First-principles data

WC run on In2Ga3PSb4 (R3m) (remark: doubtful: the k-mesh, or the interpolation on it, may be too coarse) finished: electronic DOS in a window of about ±0.2 eV centered on the Fermi energy = 0.080 states/eV per atom
PBE+D3(BJ) run on Nb2S3Se (P3m1) finished: electronic DOS in a window of about ±0.2 eV centered on the Fermi energy = 0.880 states/eV per atom
DFT (r2SCAN) run on CaPbP (P-6m2) finished: electronic DOS in a window of about ±0.2 eV centered on the Fermi energy = 0.347 states/eV per atom, average electron speed at the Fermi level = 6.501 10⁵ m/s
WC run on Fe5Pd4Pt (P4/mmm) finished: electronic DOS in a window of about ±0.2 eV centered on the Fermi energy = 0.634 states/eV per atom, spin polarisation near the Fermi level = -53.65 %, largest atomic spin magnetic moment = 2.975 Bohr magnetons
RPBE run on lanthanum tungsten molybdenum nitride (La2WMoN6) (Pmm2) finished: electronic DOS in a window of about ±0.2 eV centered on the Fermi energy = 0.088 states/eV per atom
WC run on Sn3In (Pm-3m) (remark: doubtful) finished: electronic DOS in a window of about ±0.2 eV centered on the Fermi energy = 0.691 states/eV per atom, average electron speed at the Fermi level = 7.164 10⁵ m/s
WC run on Sn5C3Ge2 (P3m1) finished: electronic DOS in a window of about ±0.2 eV centered on the Fermi energy = 0.238 states/eV per atom
r²SCAN+rVV10 run on intermetallic LiPt2Sn (Fm-3m) finished: electronic DOS in a window of about ±0.2 eV centered on the Fermi energy = 0.405 states/eV per atom, average electron speed at the Fermi level = 8.543 10⁵ m/s
DFT (PBE) run on zirconium nickel silicide (ZrNiSi2) (P4/mmm), at the lattice parameters of TiNiSi2 finished: electronic DOS in a window of about ±0.2 eV centered on the Fermi energy = 0.396 states/eV per atom, average electron speed at the Fermi level = 5.124 10⁵ m/s, largest atomic spin magnetic moment = 0.000 Bohr magnetons
LDA (VWN) run on tungsten boride (WB4) (Immm) finished: electronic DOS in a window of about ±0.2 eV centered on the Fermi energy = 0.084 states/eV per atom
DFT-LDA run on TiSSe, isolated sheet finished: electronic DOS in a window of about ±0.2 eV centered on the Fermi energy = 0.246 states/eV per atom
DFT (PBEsol) run on intermetallic Fe3Co5 (Pmm2), under biaxial strain of -0.8% in the (010) plane (remark: doubtful) finished: electronic DOS in a window of about ±0.2 eV centered on the Fermi energy = 1.697 states/eV per atom, spin polarisation near the Fermi level = 28.55 %, largest atomic spin magnetic moment = 1.446 Bohr magnetons, strain energy per atom = 2.111 meV/atom, mean in-plane stress σ∥ (positive = tensile) = -4.263 GPa
DFT (PBEsol) run on In3GaSbBi3 (Pmm2), +1% uniaxial strain along [100] finished: electronic DOS in a window of about ±0.2 eV centered on the Fermi energy = 0.315 states/eV per atom, strain energy per atom = 0.443 meV/atom, uniaxial tensile stress (negative in compression) = 0.417 GPa
optB88-vdW run on tin copper oxide (SnCuO2) (P4mm) finished: electronic DOS in a window of about ±0.2 eV centered on the Fermi energy = 0.392 states/eV per atom, average electron speed at the Fermi level = 3.478 10⁵ m/s
DFT (PBE) run on W4MoCAs4 (P3m1), under biaxial strain of -0.75% in the (11-20) plane finished: electronic DOS in a window of about ±0.2 eV centered on the Fermi energy = 0.472 states/eV per atom, strain energy per atom = 2.041 meV/atom, mean in-plane stress σ∥ (positive = tensile) = -3.175 GPa
SCAN run on Fe5Rh4Cu (P4/m) finished: electronic DOS in a window of about ±0.2 eV centered on the Fermi energy = 0.784 states/eV per atom, spin polarisation near the Fermi level = -72.03 %, largest atomic spin magnetic moment = 3.373 Bohr magnetons
DFT (PBEsol) run on tantalum germanide (TaGe2) (P6222), under uniaxial strain of +3% in the [0001] direction finished: electronic DOS in a window of about ±0.2 eV centered on the Fermi energy = 0.432 states/eV per atom, uniaxial tensile stress (negative in compression) = 10.62 GPa
LAK run on intermetallic TiCd (P4/nmm) finished: electronic DOS in a window of about ±0.2 eV centered on the Fermi energy = 0.558 states/eV per atom, average electron speed at the Fermi level = 3.729 10⁵ m/s
DFT (PBE) run on intermetallic Ru2Rh (P-3m1) finished: electronic DOS in a window of about ±0.2 eV centered on the Fermi energy = 0.984 states/eV per atom
DFT (PBE) run on TiN (Fm-3m), on the lattice of ZrN finished: electronic DOS in a window of about ±0.2 eV centered on the Fermi energy = 0.613 states/eV per atom, average electron speed at the Fermi level = 5.264 10⁵ m/s, shear modulus (VRH average) = 77.15 GPa, Hill-averaged Young's modulus = 176.1 GPa, second-order elastic constant C11 = 133.6 GPa, second-order elastic constant C12 = 56.00 GPa; vs measured: unstrained TiN (NaCl type, Fm-3m): Young's modulus = 390 GPa; unstrained TiN (cubic, Fm-3m): shear modulus = 192 GPa
SCAN run on AuCu I finished: electronic DOS in a window of about ±0.2 eV centered on the Fermi energy = 0.293 states/eV per atom, average electron speed at the Fermi level = 11.08 10⁵ m/s
optB88-vdW run on Sn2Se3Te (P3m1) finished: electronic DOS in a window of about ±0.2 eV centered on the Fermi energy = 0.522 states/eV per atom
SCAN run on molybdenum tin sulfide (MoSnS4) (P-4m2), at the lattice parameters of HfSnS4 finished: electronic DOS in a window of about ±0.2 eV centered on the Fermi energy = 0.843 states/eV per atom
DFT-LDA run on Ni4GeSi3 (R3) finished: electronic DOS in a window of about ±0.2 eV centered on the Fermi energy = 0.331 states/eV per atom